Computed values

Task: estimate the r²SCAN result for CaO (space group P63/mmc) (at 300 K).
Answer: phonon frequency below which 50% of the heat is carried for a grain size of 100 nm 180 1/cm and phonon frequency below which 90% of the heat is carried for a grain size of 100 nm 277 1/cm

Q: What does r²SCAN give for Sn2GeSi (space group I-42d) (at 300 K)?
A: The phonon frequency below which 50% of the heat is carried for a grain size of 100 nm is 63 1/cm and the phonon frequency below which 90% of the heat is carried for a grain size of 100 nm is 122 1/cm.

Q: What does r²SCAN give for RuSbS (space group P21/c) (at 600 K)?
A: The phonon frequency below which 50% of the heat is carried for a grain size of 100 nm is 87 1/cm and the phonon frequency below which 90% of the heat is carried for a grain size of 100 nm is 149 1/cm.

Q: What does r²SCAN give for PrKO2 (space group R-3m) (at 300 K)?
A: The phonon frequency below which 50% of the heat is carried for a grain size of 100 nm is 97 1/cm and the phonon frequency below which 90% of the heat is carried for a grain size of 100 nm is 227 1/cm.

Task: estimate the r²SCAN result for CuSiAsS (space group R3m) (at 300 K).
Answer: phonon frequency below which 50% of the heat is carried for a grain size of 100 nm 80 1/cm and phonon frequency below which 90% of the heat is carried for a grain size of 100 nm 147 1/cm

Q: What does r2SCAN+rVV10 give for GaSe (space group P-6m2) (at 300 K)?
A: The phonon frequency below which 50% of the heat is carried for a grain size of 100 nm is 65 1/cm and the phonon frequency below which 90% of the heat is carried for a grain size of 100 nm is 110 1/cm.

Task: estimate the r²SCAN result for half-Heusler ScNiBi (space group F-43m) (at 600 K).
Answer: phonon frequency below which 50% of the heat is carried for a grain size of 100 nm 70 1/cm and phonon frequency below which 90% of the heat is carried for a grain size of 100 nm 102 1/cm

Q: What does r²SCAN give for BaGeTeO6 (space group P-31c) (at 300 K)?
A: The phonon frequency below which 50% of the heat is carried for a grain size of 100 nm is 85 1/cm and the phonon frequency below which 90% of the heat is carried for a grain size of 100 nm is 297 1/cm.